Computed values

When YPtAs (space group P63mc) is calculated with DFT-PBEsol, the formation energy per atom is -1.25 eV/atom. When Mn4FeIr3N (space group P4/mmm) is calculated with DFT-r2SCAN, the formation energy per atom is -0.38 eV/atom. We ran DFT-r2SCAN on Ir3B2 (space group P63/mmc) (no spin) and found that its formation energy per atom is 0.01 eV/atom. When RhNbI7 (space group C2/m) is calculated with r2SCAN+rVV10, the formation energy per atom is -0.43 eV/atom. When CuHgSi2O6 (space group Imma) is calculated with DFT-r2SCAN, the formation energy per atom is -1.94 eV/atom. When BaRh4Ge4 (space group I422) (no spin) is calculated with DFT-r2SCAN, the formation energy per atom is -0.53 eV/atom. We ran r2SCAN+U on Li3MgNbO5 (space group Cm) and found that its formation energy per atom is -2.75 eV/atom. When KLa2NbO6 (space group P-31m) (no spin) is calculated with DFT-r2SCAN, the formation energy per atom is -3.10 eV/atom. When Cs3Au3As2 (space group P63mc) is calculated with r2SCAN+rVV10, the formation energy per atom is -0.51 eV/atom. We ran vdW-DF3-opt2 on LiGaS2 (space group P3121) and found that its formation energy per atom is -1.00 eV/atom. We ran r2SCAN+rVV10 on NaMg2PCl2 (space group R-3m) and found that its formation energy per atom is -1.58 eV/atom. When Na2HgTe (space group Fm-3m) is calculated with DFT-r2SCAN, the formation energy per atom is -0.78 eV/atom. We ran r2SCAN+U on NiTcO3 (space group P-1) and found that its formation energy per atom is -1.52 eV/atom. We ran DFT-PBE on zircon-type GdVO4 and found that its formation energy per atom is -3.02 eV/atom. We ran DFT-PBE on AgCl3 (space group R-3c) and found that its formation energy per atom is -0.17 eV/atom. We ran DFT-r2SCAN on KLi2Be3P3 (space group P21/m) and found that its formation energy per atom is -0.61 eV/atom. When Li5V4O9 (space group Cm) is calculated with r2SCAN+U, the formation energy per atom is -2.46 eV/atom. We ran r2SCAN+U on CrSb3O6 (space group R3m) and found that its formation energy per atom is -1.55 eV/atom. We ran DFT-r2SCAN on LiEuOSe (space group P4/nmm) and found that its formation energy per atom is -2.26 eV/atom. When CuZn2AlPo4 (space group I-42m) is calculated with r2SCAN+rVV10, the formation energy per atom is -0.19 eV/atom. When Hg3S2 (space group C2) is calculated with HSE06+D3, the formation energy per atom is -0.17 eV/atom. When Cs2ScAgC6 (space group Amm2) is calculated with DFT-PBEsol, the formation energy per atom is 0.43 eV/atom. When MnWO4 (P2/c) is measured, the formation enthalpy is -1305 kJ/mol (monoclinic, 298 K). We ran r2SCAN+rVV10 on MnWO4 (space group P2/c) and found that its formation energy per atom is -2.34 eV/atom. When ThFe2P2 (space group P4/nmm) (no spin) is calculated with DFT-r2SCAN, the formation energy per atom is -0.76 eV/atom. We ran DFT-PBE on Rb3TaTe4 (space group I-43m) (no spin) and found that its formation energy per atom is -0.78 eV/atom. When Li3Mn2O5 (space group P-1) is calculated with r2SCAN+U, the formation energy per atom is -2.17 eV/atom. In experiments on Ca3Ti2O7 (Cmc21), the formation enthalpy is -3950.5 kJ/mol, or -3.412 eV/atom (298 K). When Ca3Ti2O7 (space group I4/mmm) is calculated with DFT-HSE06, the formation energy per atom is -3.19 eV/atom. When Li2TlAlO4 (space group I-42m) is calculated with DFT-r2SCAN, the formation energy per atom is -2.09 eV/atom. We ran DFT-HSE06 on Pb2LuNbO6 (space group R3) and found that its formation energy per atom is -2.33 eV/atom. When RbNaCdO2 (space group Pnma) is calculated with DFT-r2SCAN, the formation energy per atom is -1.30 eV/atom. When Fe2(AsO4)(PO4) (space group P1) is calculated with r2SCAN+U, the formation energy per atom is -1.83 eV/atom. When NaReO4 (I41/a) is measured, the formation enthalpy is -1043.5 kJ/mol, or -1.8025 eV/atom. We ran DFT-PBE on NaReO4 (space group P-43m) and found that its formation energy per atom is -1.85 eV/atom.